Calculated properties

Formula  System  Functional  Density of states within about 0.2 eV of the Fermi level [states/eV per atom]
NiRu2Mo  (100) film, thickness ≈ 8 Å, indexed as {11-20} in the underlying hexagonal cell, Cu substituted for the outermost Ni  r2SCAN  1.049